Sc substituting for Al at the Σ11 (113)[1-10] symmetric tilt grain boundary in L12 Al3Sc, substituting for Al 3.8 Å from the boundary plane, one antisite atom per 1.11 nm² by r2SCAN (remark: not checked against measurements) -> segregation energy from a substitutional site in bulk Al3Sc (negative if bound) -0.23 eV